Task: estimate the r2SCAN result for MgZn2-type HfAl2(10-10) surface (9.0 Å slab).
Answer: calculated band gap 0.00 eV

Task: estimate the r2SCAN result for a Mg-on-Cu substitution (MgCu) in hexagonal CaCuP in P63/mmc, No. 194 (on 1 of 8 sublattice sites).
Answer: lattice constant a 4.035 Å, lattice constant c 8.031 Å, mean distance from the doped site to its 3 nearest neighbours 2.415 Å and change in volume per atom 2.709 %

Q: What does SevenNet-0 (machine-learned potential) give for monoclinic GeC3Si6 in Cm, No. 8?
A: The volume is 14.2 Å³ per atom.

Q: What does r2SCAN give for the neutral P vacancy (VP) in trigonal In2PSb in P3m1, No. 156 (36-atom simulation cell)?
A: The mean outward shift of the defect site's first shell of neighbours is -0.358 Å and the largest shift of a host atom is 1.293 Å.

Task: estimate the PBE result for monoclinic Ru2GaP(100) surface in P21, No. 4 (9.4 Å slab).
Answer: work function 4.60 eV

Q: What does LDA give for orthorhombic TiGeSi(010) surface in Imm2, No. 44 (8.7 Å slab) (remark: doubtful: it includes the strain energy of another functional's geometry)?
A: The surface energy is 1.85 J/m².

Q: What does HSE06@PBE give for a sheet of PbBrI in R3m (2 layers)?
A: The calculated band gap is 3.28 eV.

Q: What does PBE give for a neutral Li interstitial (Li(i)) in tetragonal HfGeSi4N8 in I-4, No. 82 (28 atoms per supercell, pure elements as reference) (remark: doubtful: it includes the strain energy of another functional's geometry)?
A: The defect formation energy is 2.16 eV.

Task: estimate the GFN1-xTB (tight binding) result for a Bi-on-Mo substitution (BiMo) in a sheet of NbMoS4 (16.7% Bi-doped, at an in-plane biaxial strain of -1%).
Answer: density of states within about 0.4 eV of the Fermi level 0.469 states/eV per atom

Task: estimate the r2SCAN+D3(BJ) result for a Sb-on-Ge substitution (SbGe) (site 3 of 4) in monoclinic Ge4Si3C3 in Cm, No. 8 (on 1 of 12 sublattice sites).
Answer: density of states within about 0.4 eV of the Fermi level 0.155 states/eV per atom

Task: estimate the PBE result for orthorhombic Nb2VSn in Ama2, No. 40.
Answer: lattice constant a 5.193 Å, lattice constant b 7.332 Å, lattice constant c 7.456 Å, density 8.316 g/cm³, mean distance to the nearest neighbour 2.647 Å and shortest distance between two atoms 2.552 Å

Task: estimate the SevenNet-l3i5 (machine-learned potential) result for Zn6Al3GaO12 in Pm.
Answer: bulk modulus 164 GPa